Compound & System & Functional & Remark & Initial-state zinc 1s core-electron binding energy minus its mean value in the film without defects [eV] & Defect-induced initial-state shift in the Zn 1s binding energy of the same atom [eV] \\
\hline
a-InGaZnO$_4$ (cooling rate 270 K/ps) & Zn atom (bonded to 4 O; 2.61 Å from the defect) at interstitial H (charge +1; as a hydroxyl; nearest metals Zn at 2.6 Å, Zn at 2.6 Å, Zn at 2.7 Å, In at 2.9 Å and Ga at 3.1 Å) & DFT-r2SCAN & not checked against measurements; a learned potential made the glass; without the cell's charged background, about 0.2 eV higher per unit of positive charge; with the core hole its sign may differ & 0.10 & 0.29 \\
non-crystalline In–Ga–Zn oxide with [In]:[Ga]:[Zn] = 1:3:6 & Zn atom (bonded to 4 O; 3.88 Å from the defect) at an O vacancy (charge 0; the missing O was bonded to 1 In, 2 Ga and 1 Zn; nearest metals Ga at 1.6 Å, Ga at 1.7 Å, Zn at 1.8 Å, In at 2.8 Å and Ga at 3.2 Å) & DFT-r2SCAN & not checked against measurements; a learned potential made the glass; with the core hole its sign may differ & 0.32 & -0.14 \\
non-crystalline In–Ga–Zn oxide with [In]:[Ga]:[Zn] = 5:1:6 & Zn atom (bonded to 3 O; to 4 O without the defect; 2.31 Å from the defect) at an O vacancy holding one H (charge -1; as H on metal; the missing O was bonded to 1 In, 1 Ga and 2 Zn; nearest metals Zn at 2.0 Å, In at 2.1 Å, Zn at 2.3 Å, Ga at 2.4 Å and Zn at 2.9 Å) & DFT-r2SCAN & not checked against measurements; a learned potential made the glass; it may ionize in a larger cell; metals trap two of the electrons, and in HSE06 such forms are almost never as stable as charge +1; without the cell's charged background, about 0.2 eV higher per unit of positive charge; with the core hole its sign may differ & 0.66 & 0.80 \\
amorphous In-Ga-Zn oxide (In:Ga:Zn = 1:1:2) & Zn atom (bonded to 4 O; to 5 O without the defect; 3.11 Å from the defect) at an O vacancy holding two H (charge 0; as two H on metals; the missing O was bonded to 2 In and 2 Zn; nearest metals Zn at 1.8 Å, In at 2.2 Å, In at 2.4 Å, Zn at 3.0 Å and Ga at 3.4 Å) & DFT-r2SCAN & not checked against measurements; a learned potential made the glass; with the core hole its sign may differ & 0.20 & 0.03 \\
amorphous In-Zn oxide (In:Zn = 1:3) & Zn atom (bonded to 5 O; 3.01 Å from the defect) at interstitial H (charge -1; as H on metal; nearest metals Zn at 1.7 Å, Zn at 1.8 Å, Zn at 2.5 Å, Zn at 2.6 Å and Zn at 3.0 Å) & DFT-r2SCAN & not checked against measurements; a learned potential made the glass; usually not the lowest form at this charge; includes a lasting rearrangement of the glass; without the cell's charged background, about 0.2 eV higher per unit of positive charge; with the core hole its sign may differ & -0.17 & 0.05 \\
Ga-Zn-O in the amorphous phase (Ga:Zn at. ratio 1:1) & Zn atom (bonded to 4 O; 3.96 Å from the defect) at an O vacancy holding one H (charge +1; as H on metal; the missing O was bonded to 1 Ga and 3 Zn; nearest metals Zn at 1.7 Å, Zn at 1.8 Å, Zn at 2.6 Å, Ga at 3.2 Å and Ga at 3.2 Å) & DFT-r2SCAN & not checked against measurements; a learned potential made the glass; includes a lasting rearrangement of the glass; without the cell's charged background, about 0.2 eV higher per unit of positive charge; with the core hole its sign may differ & -0.25 & -0.07 \\
Ga-Zn-O in the amorphous phase (Ga:Zn at. ratio 1:5) & Zn atom (neighbours O at 1.97, 2.03 and 2.30 Å; H at 1.56 Å; nearest metal Zn at 2.70 Å; 1.56 Å from the defect) at interstitial H (charge -1; as H on metal; nearest metals Zn at 1.6 Å, Zn at 2.7 Å, Zn at 2.8 Å, Zn at 3.0 Å and Zn at 3.2 Å) & DFT-r2SCAN & not checked against measurements; a learned potential made the glass; usually not the lowest form at this charge; includes a lasting rearrangement of the glass; without the cell's charged background, about 0.2 eV higher per unit of positive charge; with the core hole its sign may differ & 0.50 & -0.30 \\
non-crystalline In–Ga–Zn oxide with [In]:[Ga]:[Zn] = 2:2:1 & Zn atom (bonded to 4 O; 2.41 Å from the defect) at interstitial H (charge -1; as a hydroxyl; nearest metals Zn at 2.4 Å, Ga at 2.5 Å, In at 2.5 Å, In at 3.0 Å and Ga at 3.2 Å) & DFT-r2SCAN & not checked against measurements; a learned potential made the glass; it may ionize in a larger cell; metals trap two of the electrons, and in HSE06 such forms are almost never as stable as charge +1; without the cell's charged background, about 0.2 eV higher per unit of positive charge; with the core hole its sign may differ & -0.43 & 0.03 \\
non-crystalline In–Ga–Zn oxide with [In]:[Ga]:[Zn] = 3:1:2 & Zn atom (bonded to 4 O; to 5 O without the defect; 3.80 Å from the defect) at interstitial H (charge -1; as H on metal; nearest metals Zn at 1.7 Å, Ga at 1.8 Å, In at 2.6 Å, Ga at 3.2 Å and Zn at 3.2 Å) & DFT-r2SCAN & not checked against measurements; a learned potential made the glass; usually not the lowest form at this charge; without the cell's charged background, about 0.2 eV higher per unit of positive charge; with the core hole its sign may differ & -0.30 & -0.05 \\
non-crystalline In–Ga–Zn oxide with [In]:[Ga]:[Zn] = 1:1:4 & Zn atom (bonded to 3 O and 1 H; to 4 O without the defect; 1.74 Å from the defect) at an O vacancy holding one H (charge -1; as H on metal; the missing O was bonded to 1 Ga and 2 Zn; nearest metals Ga at 1.9 Å, Zn at 2.0 Å, Zn at 2.5 Å, Zn at 3.5 Å and Zn at 3.6 Å) & DFT-r2SCAN & not checked against measurements; a learned potential made the glass; metals trap two of the electrons, and in HSE06 such forms are almost never as stable as charge +1; includes a lasting rearrangement of the glass; without the cell's charged background, about 0.2 eV higher per unit of positive charge; with the core hole its sign may differ & 0.62 & 0.93 \\
non-crystalline In–Ga–Zn oxide with [In]:[Ga]:[Zn] = 1:3:2 & Zn atom (bonded to 4 O; 3.87 Å from the defect) at interstitial H (charge -1; as a hydroxyl; nearest metals Ga at 2.4 Å, Ga at 2.4 Å, In at 2.6 Å, In at 2.6 Å and Ga at 3.0 Å) & DFT-r2SCAN & not checked against measurements; a learned potential made the glass; it may ionize in a larger cell; metals trap two of the electrons, and in HSE06 such forms are almost never as stable as charge +1; without the cell's charged background, about 0.2 eV higher per unit of positive charge; with the core hole its sign may differ & 0.25 & 0.04 \\
In-Zn-O in the amorphous phase (In:Zn at. ratio 1:5) & Zn atom (bonded to 4 O; 3.61 Å from the defect) at interstitial H (charge -1; as a hydroxyl; nearest metals Zn at 2.3 Å, Zn at 2.4 Å, Zn at 2.4 Å, Zn at 2.5 Å and In at 2.8 Å) & DFT-r2SCAN & not checked against measurements; a learned potential made the glass; it may ionize in a larger cell; metals trap two of the electrons, and in HSE06 such forms are almost never as stable as charge +1; without the cell's charged background, about 0.2 eV higher per unit of positive charge; with the core hole its sign may differ & 0.58 & -0.02 \\
In-Zn-O in the amorphous phase (In:Zn at. ratio 1:1) & Zn atom (bonded to 4 O; 3.52 Å from the defect) at an O vacancy holding one H (charge -1; as H on metal; the missing O was bonded to 3 In and 1 Zn; nearest metals In at 1.7 Å, In at 2.3 Å, In at 2.5 Å, In at 2.5 Å and Zn at 3.5 Å) & DFT-r2SCAN & not checked against measurements; a learned potential made the glass; it may ionize in a larger cell; metals trap two of the electrons, and in HSE06 such forms are almost never as stable as charge +1; without the cell's charged background, about 0.2 eV higher per unit of positive charge; with the core hole its sign may differ & 0.05 & 0.08 \\
amorphous In-Ga-Zn oxide (In:Ga:Zn = 2:1:3) & Zn atom (bonded to 5 O; to 4 O without the defect; 3.22 Å from the defect) at an O vacancy holding one H (charge +1; as H on metal; the missing O was bonded to 2 In and 2 Zn; nearest metals In at 1.9 Å, Zn at 1.9 Å, In at 2.4 Å, Zn at 2.4 Å and Zn at 3.7 Å) & DFT-r2SCAN & not checked against measurements; a learned potential made the glass; without the cell's charged background, about 0.2 eV higher per unit of positive charge; with the core hole its sign may differ & -0.41 & -0.10 \\
In-Zn-O in the amorphous phase (In:Zn at. ratio 1:2) & Zn atom (neighbours O at 1.88, 1.98 and 2.01 Å; H at 1.68 Å; nearest metal Zn at 2.88 Å; 1.68 Å from the defect) at an O vacancy holding two H (charge 0; as two H on metals; the missing O was bonded to 4 In; nearest metals In at 2.3 Å, In at 2.6 Å, In at 2.6 Å, In at 2.8 Å and Zn at 3.0 Å) & DFT-r2SCAN & not checked against measurements; a learned potential made the glass; with the core hole its sign may differ & 0.33 & 0.03 \\
amorphous Ga-Zn oxide (Ga:Zn = 2:1) & Zn atom (bonded to 4 O; 2.88 Å from the defect) at interstitial H (charge +1; as a hydroxyl; nearest metals Zn at 2.2 Å, Zn at 2.4 Å, Zn at 2.5 Å, Ga at 2.7 Å and Zn at 2.9 Å) & DFT-r2SCAN & not checked against measurements; a learned potential made the glass; without the cell's charged background, about 0.2 eV higher per unit of positive charge; with the core hole its sign may differ & 0.04 & 0.29 \\